First-principles data

Calculations on Cd2GaBiO6 (R3) with HSE06 yield a formation enthalpy of -1.18 eV/atom. With r2SCAN, we obtain for AlNiO3 (R3c) a formation enthalpy of -2.21 eV/atom. Calculations on NbVS4 (C2/m) with rVV10 yield a formation enthalpy of -1.07 eV/atom. Calculations on SnSe3 (P4/nmm) with PBEsol yield a formation enthalpy of -0.14 eV/atom. With RPA@r2SCAN, we obtain for Nb2Mo3N5 (P-6m2) a formation enthalpy of -0.65 eV/atom. With PET-MAD-S 1.6 (machine-learned potential), we obtain for TlAlPo2 (I4/mcm) a formation enthalpy of -0.37 eV/atom. With PBEsol, we obtain for SrSnSe2 (P4/mmm) a formation enthalpy of -1.26 eV/atom. With WC, we obtain for AuCu2Ag (I-4m2) a formation enthalpy of 0.04 eV/atom. With PBEsol, we obtain for CoCu4Al5 (C2/m) a formation enthalpy of -0.28 eV/atom. With r2SCAN, we obtain for SrMoS4 (I41/amd) a formation enthalpy of -1.17 eV/atom. Calculations on Ir5Au (Cmmm) with SevenNet-l3i5 (machine-learned potential) yield a formation enthalpy of 0.20 eV/atom. Calculations on NaCuPS4 (I-4) with PET-OMat-S (machine-learned potential) yield a formation enthalpy of -0.43 eV/atom. Calculations on AgInSeTe (R3m) with LAK (remark: doubtful: it includes the strain energy of another functional's geometry) yield a formation enthalpy of -0.39 eV/atom. Calculations on IrRh3 (Pm-3m) with PET-OMat-S (machine-learned potential) yield a formation enthalpy of -0.01 eV/atom. With r2SCAN, we obtain for Ba2PdNiSb2 (P-6m2) a formation enthalpy of -0.87 eV/atom. With BEEF-vdW, we obtain for Co7Au (Fm-3m) a formation enthalpy of 0.15 eV/atom. Calculations on TaNbS4 (R3m) with LDA yield a formation enthalpy of -1.41 eV/atom. Calculations on SrSnS2 (Amm2) with PET-OMAD-S (machine-learned potential) yield a formation enthalpy of -1.33 eV/atom. Calculations on TaMo7 (Immm) with PET-MAD-S 1.6 (machine-learned potential) yield a formation enthalpy of -0.06 eV/atom. With HSE06, we obtain for WIr2 (C2/m) a formation enthalpy of -0.24 eV/atom. Calculations on Ca2MnBiO6 (C2/m) with PBEsol yield a formation enthalpy of -2.10 eV/atom. Calculations on NbWCo3 (Cc) with PET-OMat-S (machine-learned potential) yield a formation enthalpy of -0.02 eV/atom. Calculations on LiSc2NbO6 (R3) with AM05 (remark: doubtful: it includes the strain energy of another functional's geometry) yield a formation enthalpy of -3.11 eV/atom. With SevenNet-l3i5+D3(BJ) (machine-learned potential), we obtain for K2Na3Br5 (C2/m) a formation enthalpy of -1.84 eV/atom. With PET-OMAD-S (machine-learned potential), we obtain for C18H12CuS12 (P-1) (remark: doubtful: it includes the strain energy of another functional's geometry) a formation enthalpy of 0.08 eV/atom. Calculations on WPt3 (Pm-3n) with HSE06 yield a formation enthalpy of -0.19 eV/atom. Calculations on NiCuAl2 (Imm2) with r2SCAN yield a formation enthalpy of -0.32 eV/atom. Calculations on RbMnSe2 (I-4m2) with LDA yield a formation enthalpy of -0.54 eV/atom. Calculations on BaOsSbO6 (P312) with MS2 (remark: doubtful: it includes the strain energy of another functional's geometry) yield a formation enthalpy of -1.69 eV/atom. Calculations on BAl4As4Sb (I-4m2) with PET-OMat-S (machine-learned potential) yield a formation enthalpy of -0.16 eV/atom. With PET-OMat-S (machine-learned potential), we obtain for WPd3 (Pm-3n) a formation enthalpy of 0.04 eV/atom. Calculations on YCo (P63/mmc) with PET-OMat-S (machine-learned potential) yield a formation enthalpy of -0.15 eV/atom.